Simulation summary

According to PBEsol on HSE06 geometries, the H–vacancy complex (H_i–v_B) in zinc-blende BN (charge -1, spin 1/2, about Cs symmetry, nucleus: B with 4 N at 1.49 to 1.60 Å, 3.06 Å from the atom with the most spin, mean of 2 alike) has an isotropic ¹¹B hyperfine coupling a of -3.27 MHz, an axial ¹¹B hyperfine coupling b (A∥ = a + 2b) of 0.62 MHz, a quadrupole coupling eQVzz/h of ¹¹B of -1.00 MHz and a net spin on the atom (in its Voronoi cell) of 0.000 electrons.